DFT results

gaseous GePhCl3, name: trichloro(phenyl)germane by ωB97X-D3(BJ) → stockholder (Hirshfeld) charge on Ge 0.42 e, Hirshfeld charge on the phenyl ligand -0.01 e, Hirshfeld (stockholder) charge of each Cl atom -0.14 e
reaction Hf(N(CH3)2)* → Hf(CH3NCH2)* + H* on Hf/N-terminated HfN(100) by harmonic transition-state theory on optB88-vdW//rev-vdW-DF2 (remark: the same calculation in rev-vdW-DF2 missed its lab check on barriers; the program warned about an electronic state; the barrier may be too low, as DFT didn't follow the whole path) → log10 of the rate constant of the forward reaction in s⁻¹ at 200 °C 7.9, log10 of the rate constant of the forward reaction in s⁻¹ at 300 °C 8.8, log10 of the rate constant of the forward reaction in s⁻¹ at 400 °C 9.4, log₁₀(k_−1/s⁻¹), reverse step, per site with θ = 1 for each reacting adsorbate, T = 300 °C 5.7
amorphous oxide with a metal composition of In:Ga:Zn = 5:1:6, O atom (bonded to 4 Zn; 3.39 Å from the defect) at an O vacancy holding one H (charge +1; as H on metal; the missing O was bonded to 2 In and 2 Zn; nearest metals Zn at 2.0 Å, In at 2.3 Å, Zn at 2.4 Å, In at 2.5 Å and Zn at 2.9 Å) by DFT-r2SCAN (remark: such values missed their lab check; a learned potential made the glass) → ¹⁷O quadrupole coupling constant (C_Q) 1.70 MHz, η (EFG) 0.29
CH<sub>3</sub>OH on the (0001) surface of cobalt by rev-vdW-DF2 → d(O_ads–Co_surf), shortest 2.15 Å, C-H bond length of the adsorbed species 1.10 Å, C-O bond length of the adsorbed species 1.45 Å, O-H bond length of the adsorbed species 0.98 Å